Calculated properties

calcium diantimonide [P2$_1$/m, No. 11] was studied in AM05 (remark: doubtful: it includes the strain energy of another functional's geometry), where its formation energy from the elements equals -0.64 eV atom⁻¹.

Li$_2$ZnScInSe$_4$S [Cm, No. 8] was studied in r²SCAN+D3(BJ) (remark: doubtful: it includes the strain energy of another functional's geometry), where its formation energy from the elements equals -1.27 eV atom⁻¹.

Within r2SCAN meta-GGA, Sc$_3$Ir$_3$Rh$_3$AlGa$_2$ [Imm2, No. 44] is found to have a formation energy from the elements of -1.03 eV atom⁻¹.

Within DFT (PBEsol), BaCaZn$_2$Ag$_2$ [P-3m1, No. 164] is found to have a formation energy from the elements of -0.25 eV atom⁻¹.

Within r²SCAN+D3(BJ)-ATM, BeCa2O3 [Imm2] is found to have a formation energy from the elements of -2.86 eV atom⁻¹.

Within DFT (PBEsol), SrCa$_2$NSb [P4/mmm, No. 123] is found to have a formation energy from the elements of -1.12 eV atom⁻¹.

Ge$_2$AsP [I4$_1$md, No. 109] was studied in SevenNet-0 (machine-learned potential), where its formation energy from the elements equals 0.02 eV atom⁻¹.

Within HSE06 hybrid DFT, Ba6GeO8 [Fm-3m] is found to have a formation energy from the elements of -2.39 eV atom⁻¹.